First-principles data

Formula & Space group & Case & Functional & Remark & Result \\
\hline
hydroxylated α-Al2O3(0001), with 15.3 bridging OH per nm² & - & surface O atom (bonded to H and 2 Al, and to Zr of the adsorbate; donating 2 H bonds to O; level with the adsorbate-free surface's top heavy atom; one of 2 alike) beside the adsorbed product of the step O-H* + ZrCl4 → O-ZrCl3* + HCl, coverage 0.73 per nm² & HSE06 ΔSCF on r2SCAN+rVV10 geometries & its lab check passed, but had no case like this; the product may have lower forms & O 1s core ionization energy (relative to the vacuum level of the surface with no adsorbate, calibrated using one experimental peak) 535.89 eV; O 1s core-level shift with respect to the substrate line 1.74 eV \\
In-Ga-Zn oxide (amorphous, 1:2:1 metal atomic ratio) & - & Zn atom (bonded to 4 O at 1.89 to 2.00 Å), melt-quench model no. 2, without defects & LAK on r2SCAN geometries & such values missed their lab check; a learned potential made the glass; the sign means little, as η is near 1 & C_Q(⁶⁷Zn) -12.1 MHz \\
oxidative attack of H$_2$O$_2$ on the Ge–Si bond of the GeH$_2$(SiH$_3$)–SiH$_3$ cluster model of SiGe in water & - & 3 extra explicit H2O, [etchant] = 1 M, one-step oxidation, not the lowest path found & DLPNO-CCSD(T)/CBS//B3LYP-D4 plus ωB97M-V/SMD solvation & this method missed its lab check; ωB97M-V's barriers for Ge and SiGe are far above those from measured etch rates & ΔG‡ at 25 °C (maximum rise in G from the reactants or any prior minimum) 142.0 kJ/mol \\
amorphous In-Ga-Zn oxide (In:Ga:Zn = 4:2:3) & - & H atom (neighbours Zn at 1.82 Å (which has 3 O), Zn at 1.82 Å (3 O), In at 2.13 Å (4 O); nearest O at 2.67 and 2.81 Å) at an O vacancy holding one H (charge +1; as H on metal; the missing O was bonded to 2 In and 2 Zn; nearest metals Zn at 1.8 Å, Zn at 1.9 Å, In at 2.0 Å, In at 2.6 Å and In at 3.7 Å) & HSE06 on r2SCAN geometries & such values missed their lab check, which had only other elements; a learned potential made the glass & quadrupolar coupling C_Q(²H) -0.036 MHz; electric-field-gradient (EFG) asymmetry η 0.33 \\
C$_2$H$_6$ adsorbate on the Al/Sc-terminated Al$_3$Sc(111) facet & - & - & r2SCAN+rVV10//rev-vdW-DF2 & the same calculation in rev-vdW-DF2 missed its lab check on binding energies & ΔG$_{ads}$ (harmonic approximation, 200 °C, 10 Pa) 0.68 eV; ΔG$_{ads}$ (harmonic approximation, 300 °C, 10 Pa) 0.88 eV; ΔG$_{ads}$ (harmonic approximation, 400 °C, 10 Pa) 1.07 eV \\
an extra Co atom in organosilicate glass (SiCOH) with one methyl group to each Si & - & mean over cells' lowest sites & PBEsol on r2SCAN geometries & not checked against measurements; the glass is a bond-switching model & (+1/+2) double donor level above the valence band 0.73 eV \\
parallel bilayer of InSe in AbbA AbbA stacking & - & under a normal load of 1 GPa, stacking sequence read from the bottom, uppercase = anion & r2SCAN+rVV10 & not checked against measurements & energy (enthalpy) relative to AbbA BccB stacking 149.51 meV per unit cell; vertical separation between the closest atomic planes of neighboring layers 3.660 Å \\
gas-phase reaction ZrH4 + H2O → ZrH3(OH) + H2 & - & - & ωB97M(2)//PBE0-D3(BJ) & not checked against measurements; the reactants first form a complex; the barrier from the reactants' complex may be much higher & enthalpy of activation at 298 K (one step, relative to separated reactants) -56.0 kJ/mol \\
BN & F-43m, cubic & inclusion of four hexagonally stacked layers on (111), two-interface total & HSE06 on r2SCAN geometries & - & change in electron potential energy across the fault in the direction of the cation face 0.176 eV \\
methylated a-SiO$_2$ (SiOCH model) with 2.8 Si-CH$_3$ and 1.4 OH per nm² & - & reaction O-H* + HfCp(NMe2)3 → O-Hf(C5H5)(NMe2)2* + HNMe2 (HfCp(NMe2)3 = (cyclopentadienyl)tris(dimethylamido)hafnium), A = 1.45 nm² per cell & optB88-vdW//r2SCAN+rVV10 & not checked against measurements; one patch of a glass that a learned potential made; the slab may have a lower form & energy of the adsorbed products relative to the separated reactants -2.27 eV; reaction energy to the fully separated products, referenced to the separated reactants -1.66 eV; desorption energy E$_{des}$ of the gas-phase product 0.61 eV \\
Hf$_{0.5}$Zr$_{0.5}$O$_2$:Dy (12.5 cat%) in the monoclinic P21/c phase with compensating V_O on 3.12% of sites & - & unstressed, disorder represented by a single Hf$_{14}$Zr$_{14}$Dy$_4$O$_{62}$ quasirandom cell & DFT (PBEsol) & not checked against measurements & relative energy (polar Pca2_1 phase = 0) -28.2 meV per formula unit \\
a-HfO$_2$ (6.7 OH/nm²) & - & dichlorobis(cyclopentadienyl)hafnium adsorbed on a full inhibitor layer of bis(dimethylamino)dimethylsilane (bound by SiMe2(NMe2)2 + H* → SiC4H12N* + C2H7N; 1.7 per nm²), in-plane cell area 1.19 nm², pressure of the gas 10 Pa & transition-state theory on rev-vdW-DF2//r2SCAN+rVV10 & not checked against measurements; one patch of a glass that a learned potential made; with estimated vibrations & base-10 logarithm of the equilibrium fractional coverage of the intact adsorbate at 250 °C, without reactions -8.8 \\
diamond cubic Si & - & Sn$_{\mathrm{Si}}$ center, global-minimum configuration found for each charge state & r2SCAN meta-GGA & - & principal value of the isotropic elastic dipole tensor, P, for q = 0 (positive = expansive) 7.1 eV \\
reaction Rh(Cp)* → Rh(cyclo[CCHCHCHCH])* + H* on Si-terminated MnP-type RhSi(011) (axes b < a < c) & - & - & rev-vdW-DF2 & the barrier may be too low, as DFT didn't follow the whole path & C-H separation at the saddle point for the dissociating bond 1.75 Å; magnitude of the imaginary frequency at the transition state in the rigid-slab approximation 556 cm⁻¹; q$_{Bader}$(ads) at the TS -0.42 e; change in forward activation energy on including zero-point energy -0.17 eV \\
a regular Hf-O bond near the interface of amorphous HfO2 on amorphous SiO2 & - & 2.1 Å into the amorphous HfO2 from interface 1, total charge 0, reaction: among the atoms of Hf-O + NH3, a step that breaks Hf-O, Hf-O, Hf-O, Hf-O, Hf-O, Hf-O, Hf-O and N-H and forms Hf-O, Hf-N, Hf-O and O-H & r2SCAN+rVV10 + transition-state theory with a kT/h prefactor & one path at one site in one model; a more direct path may be much lower; an end point may not be fully relaxed; more than one step, with one saddle converged; not checked against measurements & lg(k$_f$/s⁻¹), ZPE-corrected, at 125 °C -19.3; lg(k$_f$/s⁻¹), ZPE-corrected, at 400 °C -5.9 \\
O3 adsorbed on amorphous Si3N4 with 4.3 NH2 and 4.3 NH per nm² & - & coverage 0.86 per nm², intact & r2SCAN+rVV10 & not checked against measurements; one small patch, and a learned potential made the glass; the surface is metastable, as it has a lower form; at best metastable, as a reacted form is lower in r2SCAN+rVV10 & electronic adsorption energy ΔE$_{ads}$, exothermic negative -1.44 eV \\
w-AlN & - & As$_{\mathrm{Al}}$ center, charge +1, spin 1/2, about Cs symmetry, nucleus: Al with 4 N at 1.88 to 1.90 Å, 4.68 Å from the atom with the most spin, mean of 2 alike & HSE06 hybrid DFT & this charge is never the stable one & quadrupole coupling constant C$_Q$(²⁷Al) 1.94 MHz; EFG asymmetry (V$_{xx}$ − V$_{yy}$)/V$_{zz}$ 0.17; site spin magnetisation (Voronoi-cell integration) 0.002 electrons; s-projected spin magnetization within the atom's PAW sphere 0.001 electrons; spin-up minus spin-down p occupation in the atom's PAW sphere 0.001 electrons \\
gaseous GeOBr & - & name: bromooxogermanium & ωB97M-V//ωB97X-D3(BJ) & - & oxygen 2p content of the orbital containing the added electron in the relaxed negative ion 42 %; bromine 4p content of the orbital containing the added electron in the relaxed negative ion 31 %; germanium 4s content of the orbital containing the added electron in the relaxed negative ion 15 %; germanium 4p content of the orbital containing the added electron in the relaxed negative ion 8 %; RMS radius of the excess-electron orbital in the relaxed anion 2.1 Å \\
a-TiO$_2$ (4.1 OH/nm²) & - & tricarbonyl(trimethylenemethane)ruthenium adsorbed on a full inhibitor layer of aniline (bound by aniline + OH* → C6H6N* + H2O; 2.7 per nm²), A = 1.46 nm² per cell & transition-state theory on rev-vdW-DF2//r2SCAN+rVV10 & not checked against measurements; one patch of a glass that a learned potential made; with estimated vibrations & Arrhenius activation energy E$_a$,des for desorption of the intact molecule, T = 250 °C 0.68 eV; base-10 logarithm of the rate constant for desorption of the intact molecule in s⁻¹ at 150 °C 9.4; base-10 logarithm of the rate constant for desorption of the intact molecule in s⁻¹ at 250 °C 11.0; base-10 logarithm of the rate constant for desorption of the intact molecule in s⁻¹ at 350 °C 12.0 \\
clean Ru(0001) vs. amorphous HfO$_2$ with 6.7 OH/nm² & - & initial uptake of (1,3-cyclohexadiene)(p-cymene)ruthenium with no inhibitor, at 10 Pa precursor & transition-state theory on optB88-vdW//r2SCAN+rVV10 (no better than guessing on published processes) & r2SCAN+rVV10 missed its lab check on sticking probabilities; first steps on ideal surfaces, not a film's selectivity; one patch of a glass that a learned potential made; the limits are for a further step that takes 1 s or no time; this approach missed its lab check on selectivity; uptake on HfO2 may be too low; uptake on Ru(0001) may be too high & lower bound on log10(r$_{uptake}$ on Ru(0001) / r$_{uptake}$ on HfO$_2$) at 150 °C 0.0; lower bound on log10(r$_{uptake}$ on Ru(0001) / r$_{uptake}$ on HfO$_2$) at 250 °C 2.1; lower bound on log10(r$_{uptake}$ on Ru(0001) / r$_{uptake}$ on HfO$_2$) at 350 °C 2.8; orders of magnitude by which uptake on Ru(0001) is faster than on HfO$_2$ at 150 °C, upper limit 7.2; orders of magnitude by which uptake on Ru(0001) is faster than on HfO$_2$ at 250 °C, upper limit 9.7; orders of magnitude by which uptake on Ru(0001) is faster than on HfO$_2$ at 350 °C, upper limit 11.4 \\
amorphous InGaZnO4 & - & Zn atom (bonded to 5 O; 2.42 Å from the defect) at an O vacancy (charge +2; the missing O was bonded to 1 In and 3 Zn; nearest metals Zn at 2.0 Å, In at 2.2 Å, Zn at 2.4 Å, Zn at 2.7 Å and Zn at 3.3 Å) & HSE06 on r2SCAN geometries & such values missed their lab check; a learned potential made the glass; includes a lasting rearrangement of the glass & C_Q(⁶⁷Zn) -23.5 MHz \\
InSb-I & - & Ru$_{\mathrm{In}}$ center, under the most favourable growth conditions for the dopant, Δμ_Ru = -0.41 eV and Δμ_In = -0.17 eV relative to the elemental phases & r2SCAN+rVV10 with HSE06 band edges & an unsure finite-size correction; not checked against measurements & energy of formation for net charge +1 with the electron chemical potential at the VBM 2.20 eV; energy of formation for net charge 0 with the electron chemical potential at the VBM 2.53 eV; energy of formation for net charge -1 with the electron chemical potential at the VBM 3.20 eV; energy of formation for net charge -2 with the electron chemical potential at the VBM 4.24 eV; ΔH$_f$ (E$_F$ = E$_{VBM}$ + E$_g$/2) 2.38 eV \\
scission of surface-bound Al(C$_2$H$_5$)Cl into surface-bound AlCl and C$_2$H$_5$ on the Al termination of θ-CuAl$_2$(001) & - & - & harmonic transition-state theory on RPBE//rev-vdW-DF2 & - & decadic logarithm of the forward rate coefficient in s⁻¹ at 200 °C 6.5; decadic logarithm of the forward rate coefficient in s⁻¹ at 300 °C 7.6; decadic logarithm of the forward rate coefficient in s⁻¹ at 400 °C 8.4; log10 k$_b$ (s⁻¹ per site, unit coverages) at 300 °C 10.4 \\
the reaction Si2Cl6* → SiCl2SiCl3* + Cl* on Ni-terminated δ-Ni2Si(100) (axes b < a < c) & - & - & rev-vdW-DF2 & not checked against measurements; a pose with a barely broken bond is lower & surface reaction energy ΔE, each adsorbate in its own cell -1.62 eV \\